Calculations on cobalt distannide (I4/mcm) (-1.2% uniaxial deformation along [100]) with PET-OMat-S (machine-learned potential) yield a softest optical mode frequency at q = 0 (negative if unstable) of 97.18 1/cm. Calculations on Co2Zn2Ge (P-3m1) (-2.4% uniaxial deformation along [11-20]) with optPBE-vdW yield a softest optical mode frequency at q = 0 (negative if unstable) of 111.1 1/cm.